DFT results

[PET-OMATPES (a learned potential)] S-doped Co Σ11(113) GB (interstitial site 1): mean segregation energy ΔE_seg per point defect = -0.505 eV, grain boundary energy per unit area = -0.21 J/m², excess volume = 1.15 Å
[PET-MAD (a learned potential)] Cu Σ5(210) GB with interstitial Si (site 1) in a 2× supercell: mean segregation energy ΔE_seg per point defect = -0.333 eV, grain boundary energy per unit area = 0.785 J/m², excess volume = 0.717 Å
[PET-MAD (a learned potential)] O-decorated Cu Σ5(210) grain boundary (one O atom in each of interstitial voids 1 and 3): mean segregation energy ΔE_seg per point defect = -0.534 eV, grain boundary energy per unit area = -0.227 J/m², excess volume = 1.50 Å
[r²SCAN] a (10-11) grain boundary in Ru with O in hole 2 and O in hole 3: mean segregation energy ΔE_seg per point defect = -1.98 eV, grain boundary energy per unit area = -4.25 J/m², excess volume = 1.41 Å
[PET-MAD (a learned potential, grain ang: 20, relaxed ang: 15)] Σ27(115) boundary of Cu with a single vacancy (large-volume site): mean segregation energy ΔE_seg per point defect = -0.103 eV, grain boundary energy per unit area = 1.83 J/m², excess volume = 0.987 Å
[PET-OMATPES (a learned potential)] Σ13(510) grain boundary in Co, second form, with B in hole 1 and S in hole 2: mean segregation energy ΔE_seg per point defect = -1.78 eV, grain boundary energy per unit area = -0.243 J/m², excess volume = 0.613 Å
[PET-MAD (a learned potential)] S-doped Ru (10-14) GB (substitutional, loose + tight sites): mean segregation energy ΔE_seg per point defect = -1.15 eV, grain boundary energy per unit area = 0.214 J/m², excess volume = 1.12 Å
[PET-MAD (a learned potential)] Σ11(113) Cu GB with co-segregated O (interstitial position 1) and C (large-volume substitutional site) in a 2-fold cell: mean segregation energy ΔE_seg per point defect = -0.332 eV, grain boundary energy per unit area = -0.155 J/m², excess volume = 0.840 Å
[PET-MAD (a learned potential)] O-doped Mo Σ17(410) grain boundary (structure II, interstitial site 1): mean segregation energy ΔE_seg per point defect = -2.23 eV, grain boundary energy per unit area = 1.20 J/m², excess volume = 0.310 Å
[PET-MAD (a learned potential)] (110) twist grain boundary (Σ = 3) of Mo containing interstitial impurities, S in cavity 1 and C in cavity 2: mean segregation energy ΔE_seg per point defect = -0.901 eV, grain boundary energy per unit area = -0.715 J/m², excess volume = 0.710 Å
[PET-MAD (a learned potential)] a Σ3(111) grain boundary in Ir with Cl for its roomy atom, in a 2-fold cell: mean segregation energy ΔE_seg per point defect = -1.69 eV, grain boundary energy per unit area = -2.02 J/m², excess volume = 1.43 Å
[r2SCAN (our DFT code, on a learned potential's structure, grain ang: 15, mesh ang: 32, relaxed ang: 10)] a Σ11(113) grain boundary in Rh with Si in hole 1: mean segregation energy ΔE_seg per point defect = -0.341 eV, grain boundary energy per unit area = 0.0606 J/m²
[LDA (Quantum ESPRESSO, on a learned potential's structure)] Σ5(310) grain boundary in copper with one sulfur atom in interstice 1 and another replacing the host atom at the tight site: mean segregation energy ΔE_seg per point defect = -1.07 eV
[PET-MAD (a learned potential)] Mo Σ9(114) GB (structure 2) + C_i (site 1): mean segregation energy ΔE_seg per point defect = -1.55 eV, grain boundary energy per unit area = 1.02 J/m², excess volume = 0.348 Å
[PET-MAD (a learned potential)] (320) Σ13 coincidence-site-lattice boundary of molybdenum with an interstitial boron atom in hole 1: mean segregation energy ΔE_seg per point defect = -2.75 eV, grain boundary energy per unit area = 0.457 J/m², excess volume = 0.281 Å
[PET-MAD (a learned potential)] P-segregated Σ5(210) boundary in Ir (interstitial position 1): mean segregation energy ΔE_seg per point defect = -1.59 eV, grain boundary energy per unit area = -0.136 J/m², excess volume = 0.827 Å
[PET-OMATPES (a learned potential)] a Σ5(210) grain boundary in Co with P for its tight atom: mean segregation energy ΔE_seg per point defect = -1.98 eV, grain boundary energy per unit area = -0.802 J/m², excess volume = 0.741 Å
[LDA (VASP, on a learned potential's structure)] 2-fold supercell of a Σ19(116) grain boundary in copper with carbon interstitials at sites 1 and 3 and a third carbon atom replacing the host atom at the spacious site: mean segregation energy ΔE_seg per point defect = -0.852 eV
[r2SCAN (VASP, mesh ang: 45)] a Σ27(115) grain boundary in Co with H in hole 1 and H in hole 3 and Si for its tight atom: mean segregation energy ΔE_seg per point defect = -0.216 eV, grain boundary energy per unit area = 0.542 J/m²
[PET-MAD (a learned potential)] (11-24) grain boundary in ruthenium with carbon occupying interstitial position 1: mean segregation energy ΔE_seg per point defect = -1.29 eV, grain boundary energy per unit area = 1.05 J/m², excess volume = 0.443 Å
[PET-MAD (a learned potential, grain ang: 16, relaxed ang: 12)] Σ = 7 (0001) twist boundary in ruthenium with O occupying interstice 1 and S replacing the Ru atom at the roomy site: mean segregation energy ΔE_seg per point defect = -1.32 eV, grain boundary energy per unit area = 0.145 J/m², excess volume = 0.475 Å
[r2SCAN (VASP, on a learned potential's structure, coarse mesh)] a Σ11(332) grain boundary in W with O in hole 3 and H for its roomy atom: mean segregation energy ΔE_seg per point defect = -1.29 eV, grain boundary energy per unit area = 0.8 J/m²
[r²SCAN] P-segregated Σ5(310) boundary in Cu (interstitial position 1): mean segregation energy ΔE_seg per point defect = -0.457 eV, excess volume = 0.756 Å
[PET-MAD (a learned potential)] S-segregated Σ5(210) boundary in Mo (interstitial position 1): mean segregation energy ΔE_seg per point defect = -2.40 eV, grain boundary energy per unit area = 0.215 J/m², excess volume = 0.622 Å